DFT results

With RPBE ΔSCF on r2SCAN+rVV10 geometries, we obtain for a C atom (bonded to 2 H and 2 C) of intact adsorbed EtCOOH on bare, unpassivated (110) NiAl (at a coverage of 1.08/nm²) (remark: its lab check passed, but had no case like this; the hole is probably overscreened in this small cell; a charge-transfer final state, so the main line may lie higher) a core-level C 1s binding energy (from the Fermi level, calibrated to one measured line) of 286.36 eV.
Calculations on the gas-phase reaction SiPh(OMe)3 → Si(OMe)3 + Ph with r2SCAN-D4//PBE0-D3(BJ) (remark: not checked against measurements) yield a bond dissociation enthalpy at 298 K of 411.2 kJ/mol.
With PBEsol ΔSCF on r2SCAN+rVV10 geometries, we obtain for a surface Ru atom (bonded to 2 H and 9 Ru, and to N of the adsorbate; 0.1 Å above the adsorbate-free surface's top heavy atom; one of 3 alike) beside reacted atomic N (turned into NH (with H from the slab, on Ru)) on Ru(0001), with a full layer of H in fcc hollows (coverage 0.99 per nm²) (remark: other products may be lower) a core-level Ru 3d5/2 binding energy (from the Fermi level, calibrated to one measured line) of 280.03 eV and a core-level Ru 3d5/2 binding-energy shift (relative to the substrate's own line) of 0.04 eV.
With DFT-PBEsol, we obtain for a single Mo self-diffusion hop by the vacancy mechanism in pentamolybdenum trisilicide (Mo5Si3) in I4/mcm (Mo(4b) → Mo(4b) jump between equivalent sites, d = 2.45 Å, fractional displacement (0, 0, -0.5)) (remark: not checked against measurements) an energy barrier of 2.04 eV.
Calculations on [Ru(H2O)6]3+ + C9H6NO- = [Ru(C9H6NO)(H2O)4]2+ + 2 H2O (aqueous) (ligand, in any protonation state: 8-hydroxyquinolinate) with LC-ωPBE-D3(BJ)/SMD//B3LYP-D4 with no outer waters (remark: the same calculation in ωB97M-V/SMD missed its lab check; the method's mean absolute error on like measurements is 8.8 log units) yield a log10 of the binding constant at 25 °C of 37.4.
Calculations on CaNiGa2 intermetallic in Cmcm (r2SCAN-optimized geometry with lattice parameters a < c < b) with r2SCAN + SOC + Boltzmann transport with a constant relaxation time (remark: the same calculation in r2SCAN missed its lab check on Hall coefficients for a constant mean free path) yield an ordinary weak-field Hall coefficient at 295 K (negative if electron-like) (field along a) of 0.078 ×10⁻¹⁰ m³/C, an ordinary weak-field Hall coefficient at 295 K (negative if electron-like) (field along b) of 2.84 ×10⁻¹⁰ m³/C, an ordinary weak-field Hall coefficient at 295 K (negative if electron-like) (field along c) of -0.101 ×10⁻¹⁰ m³/C and an ordinary weak-field Hall coefficient at 295 K (negative if electron-like) (averaged over directions) of 0.940 ×10⁻¹⁰ m³/C.
Calculations on the reaction Ga(CH3)3(g) → Ga(CH3)2* + CH3* (dissociative adsorption; Ga(CH3)2 goes to the N atom and CH3 to the Ga atom) at two bonded surface atoms (bare Ga and bare N) on bare (10-10) face of GaN with +3.0% strain parallel to the surface (1.40 nm² supercell) with r2SCAN+rVV10 (remark: not checked against measurements) yield an adsorption energy before reaction (negative if bound) of -1.58 eV and a reaction energy (from the separated reactants to the product) of -2.47 eV.
Calculations on polar o-ZrO2 co-doped on the cation sublattice with Sc (6.25%) and Ta (6.25%) (no applied stress, one quasirandom Zr28Sc2Ta2O64 supercell, single-domain homogeneous reversal, Pbcm-mediated, O crossing from one side of the cation planes to the other) with r2SCAN+rVV10 (remark: this method missed its lab check; real films switch at far lower fields) yield an intrinsic coercive field from the path's steepest slope (forward) of 13.9 MV/cm and an intrinsic coercive field from the path's steepest slope (backward) of 13.9 MV/cm.
Calculations on the transition state of the gas-phase protolysis MoO2Cl2 + (CH3)3CNH2 → MoO2((CH3)3CNH)Cl + HCl (on the S = 0 spin surface) with ωB97X-D3(BJ) yield a Mo-Cl distance (breaking bond) of 3.16 Å, a Mo-Cl Mayer bond order (breaking bond) of 0.26, a H-N distance (breaking bond) of 1.42 Å, a H-N Mayer bond order (breaking bond) of 0.24, a Mo-N distance (forming bond) of 2.01 Å and a Mo-N Mayer bond order (forming bond) of 0.79.
With ωB97M-V//r2SCAN+rVV10, we obtain for the reaction O-[C5H13O2Si]* + HfCp2Me2 → O-Hf(C5H5)2Me* + [C5H13O2Si]Me* (HfCp2Me2 = bis(cyclopentadienyl)dimethylhafnium) at a full inhibitor layer of trimethoxy(propyl)silane (bound by Si(nPr)(OMe)3 + H* → SiC5H13O2* + CH4O; 2.5 per nm²), less one molecule per cell, on a-HfO2 with an OH site density of 6.7 sites/nm² (surface cell area 1.19 nm²) (remark: not checked against measurements; an unconfirmed saddle; one patch of a glass that a learned potential made) a transition-state energy (relative to the separated reactants) of 0.94 eV and an activation barrier (from the adsorbed state) of 2.13 eV.
With hybrid DFT (HSE06), we obtain for Ti-site Ag in rutile titania (net magnetization 0 μB (q = -1), 1 μB (q = -2), metastable geometry for q = -2) (remark: the spin is unsure; a lower electronic state was found; depends on the cell's size; the host also self-traps holes; such energies were too low in their lab check) a vertical emission energy if radiative (hole capture at charge -2) of 0.14 eV and a vertical photoionization energy (hole release from charge -1) of 2.29 eV.
Calculations on germanium-doped tetragonal-phase Hf0.5Zr0.5O2 (P42/nmc), doping level 6.25% of cation sites (-1% biaxial strain relative to the polar phase's (001) plane, lowest-energy orientation for this phase, one Hf15Zr15Ge2O64 SQS cell) with r2SCAN+rVV10 yield a mean Born effective charge of Ge of 3.95 e, a mean Born effective charge of Hf of 5.28 e, a mean Born effective charge of Zr of 5.37 e and a mean Born effective charge of O of -2.62 e.